{"compound": "BaYCu2O5", "space_group": "P4/mmm, no. 123", "system": "(001) in-plane biaxial strain of -2.25%, no out-of-plane cell relaxation", "method": "PET-OMAD-S (machine-learned potential)", "E_strained − E_unstrained [meV per atom]": 17.01, "mean in-plane normal stress in the tension-positive convention [GPa]": -10.52}
{"compound": "MoCrC2", "space_group": "P6_3/mmc, no. 194", "system": "(0001) in-plane biaxial strain of +1%, no out-of-plane cell relaxation", "method": "PET-OMat-S (machine-learned potential)", "E_strained − E_unstrained [meV per atom]": 4.289, "mean in-plane normal stress in the tension-positive convention [GPa]": 7.054}
{"compound": "Hg3Zn5Se8", "space_group": "Pm", "system": "+2% biaxial strain in the (001) plane, other dimensions held", "method": "LDA", "E_strained − E_unstrained [meV per atom]": 8.290, "mean in-plane normal stress in the tension-positive convention [GPa]": 2.651}
{"compound": "Co2GeSi", "space_group": "P2_1, no. 4", "system": "+2.4% [001] uniaxial strain", "method": "r²SCAN", "E_strained − E_unstrained [meV per atom]": 4.427, "uniaxial stress (+ tensile, − compressive) [GPa]": 5.075}
{"compound": "MgSe", "space_group": "P63mc", "system": "+3.6% shear strain between [11-20] and [1-100]", "method": "PBE", "E_strained − E_unstrained [meV per atom]": 1.725, "shear component of the stress tensor [GPa]": 0.566}
{"compound": "TiNbVN3", "space_group": "Imm2, no. 44", "system": "+3% [100] uniaxial strain, lateral dimensions fixed", "method": "SevenNet-l3i5 (machine-learned potential)", "E_strained − E_unstrained [meV per atom]": 11.86, "uniaxial stress (+ tensile, − compressive) [GPa]": 12.30}
{"compound": "In2GaAlN4", "space_group": "P3m1, no. 156", "system": "+0.5% (11-20) biaxial strain", "method": "GFN1-xTB (tight binding)", "E_strained − E_unstrained [meV per atom]": 0.351, "mean in-plane normal stress in the tension-positive convention [GPa]": 0.751}
{"compound": "GeTa2C2Sn", "space_group": "P3m1, no. 156", "system": "-1% (0001) biaxial strain", "method": "MACE-MPA-0 (machine-learned potential)", "E_strained − E_unstrained [meV per atom]": 1.939, "mean in-plane normal stress in the tension-positive convention [GPa]": -1.862}
{"compound": "α-Bi2SeO5", "system": "(001) in-plane biaxial strain of +1.6%, no out-of-plane cell relaxation", "method": "PBE+D3(BJ)", "E_strained − E_unstrained [meV per atom]": 2.284, "mean in-plane normal stress in the tension-positive convention [GPa]": 1.334}
{"compound": "Mg2SnSiO6", "space_group": "R3", "system": "+1.5% biaxial strain in the (0001) plane", "method": "SevenNet-0 (machine-learned potential)", "E_strained − E_unstrained [meV per atom]": 5.576, "mean in-plane normal stress in the tension-positive convention [GPa]": 5.769}
{"compound": "HfSnO4", "space_group": "P2_1/c, no. 14", "system": "+3% [001] uniaxial strain", "method": "PBEsol", "E_strained − E_unstrained [meV per atom]": 5.763, "uniaxial stress (+ tensile, − compressive) [GPa]": 5.159}
{"compound": "delta′-NbN", "system": "+1% (0001) biaxial strain", "method": "PET-OMat-S (machine-learned potential)", "E_strained − E_unstrained [meV per atom]": 4.385, "mean in-plane normal stress in the tension-positive convention [GPa]": 6.319}
{"compound": "In2AsSb", "space_group": "R3m, no. 160", "system": "+2% [1-100] uniaxial strain", "method": "PBEsol", "E_strained − E_unstrained [meV per atom]": 2.028, "uniaxial stress (+ tensile, − compressive) [GPa]": 1.127}
{"compound": "SnGeO4", "space_group": "Cmmm, no. 65", "system": "-0.75% [010] uniaxial strain", "method": "r²SCAN", "E_strained − E_unstrained [meV per atom]": 0.968, "uniaxial stress (+ tensile, − compressive) [GPa]": -3.416}
{"compound": "BaSbCl", "space_group": "Cc", "system": "+1% uniaxial strain along [010]", "method": "SevenNet-0+D3(BJ) (machine-learned potential)", "remark": "doubtful: it relaxed to a cell whose proportions differ from the given one's by over 8%", "E_strained − E_unstrained [meV per atom]": 0.079, "uniaxial stress (+ tensile, − compressive) [GPa]": 0.073}
{"compound": "HfSn3Se6S2", "system": "sheet, strained -0.75% along both in-plane axes", "method": "r²SCAN", "E_strained − E_unstrained [meV per atom]": 1.364, "mean in-plane 2D stress (positive = tensile) [N/m]": -0.668}